DFT results

| Formula | Case | Theory | WBI(Zr–O_leaving) | IAO-derived charge of the zirconium center [e] | Charge of the departing O atom in the intrinsic atomic orbital basis [e] |
|---|---|---|---|---|---|
| second transition state for Zr–O bond breaking in ZrO₂ wet etching by aqueous F⁻ (cluster model Zr(OH)F₂-OZr(OH)₃) | 3 further explicit waters, etchant at 1 mol/L, a path on which the metal first binds the new group; at this point: H transfer | ωB97M-V/SMD//B3LYP-D4 | 0.69 | 1.81 | -0.88 |